First-principles data

DFT-r2SCAN predicts that N(O) (5-fold site) in orthorhombic perovskite KNbO3 (1-in-24 replacement) has a calculated widest band gap in the vicinity of the Fermi level of 0.971 eV and a calculated HOMO-LUMO gap of 0.857 eV.
DFT-PBEsol gives Cd(Ni) in InNiO3 (R3c) (1-in-8 replacement) (remark: doubtful) a total magnetization of the cell of 5.993 μB.
DFT-HSE06 predicts that CoAsO4(110) surface (Imma) (slab thickness = 8.0 Å) has an avg. NN distance r_NN of 1.792 angstrom, a height difference between the highest and lowest nuclei in the film of 6.344 angstrom and a minimum interatomic distance of 1.712 angstrom.
SevenNet-0 (machine-learned potential) predicts that Ta2NbGe2 (P4/mbm) has a shear modulus (VRH average) of 33.59 GPa, a VRH Young's modulus of 94.20 GPa, an elastic stiffness constant C11 of 204.7 GPa, an elastic stiffness constant C12 of 119.7 GPa, an elastic stiffness constant C13 of 151.4 GPa and an elastic stiffness constant C33 of 192.8 GPa.
DFT-r2SCAN predicts that GaMoO4F (P4/nmm) has an E_f of -2.25 eV atom⁻¹.
DFT-HSE06 predicts that P substituting for S (5-fold site) in CsLiMgS2 (C2/m) (1 in 12) (remark: doubtful: it includes the strain energy of another functional's geometry) has a ΔE_sub of 3.28 eV.
DFT-r2SCAN gives ScGaAl2O6(10-10) surface (P-3m1) (slab thickness = 5.4 Å) a CBM depth below vacuum of 3.84 eV.
HISS gives Pb(Nb) in NbRu2Al (Fm-3m) (1-in-8 replacement) a density of states N(E) averaged over approximately E_F ± 0.4 eV of 0.209 states/eV per atom.
DFT-r2SCAN predicts that ScIn (P4/mmm) has a lattice parameter a of 3.231 angstrom and a length of lattice vector c of 4.264 angstrom.
DFT-r2SCAN gives a neutral Pd vacancy in K2PdO2 (Cmc21) (30-atom cell, from the pure elements) an E_f of 2.49 eV.
DFT-PBEsol gives Ge2Si(001) surface (P21) (H-terminated 11.7 Å slab) an excess energy per unit surface area vs. the bulk and free H2 molecules of 0.434 J m-2.
DFT-HSE06 predicts that Ga(Ge) (5-fold site) in BaPtGe3 (I4mm) (1-in-15 replacement) has a density of states N(E) averaged over approximately E_F ± 0.4 eV of 0.287 states/eV per atom.
r2SCAN+SOC gives TaWMo2Ru2Pt2 (Cmmm) a density of states N(E) averaged over approximately E_F ± 0.4 eV of 0.621 states/eV per atom.
DFT (LDA) gives Ge(Cu) in infinite-layer SrCuO2 (P4/mmm) (1-in-8 replacement) (remark: doubtful: it includes the strain energy of another functional's geometry) a ΔE_sub of -1.55 eV.
optB86b-vdW gives LaPdNiGe2(100) surface (P4/nmm) (slab thickness = 6.3 Å) (remark: doubtful: it includes the strain energy of another functional's geometry) a specific surface energy of 1.45 J m-2.
MS-B86bl gives the (100) surface of Rb2MgClBr3 (Immm) (12.5 Å film) an ionization potential (IP) of 5.56 eV.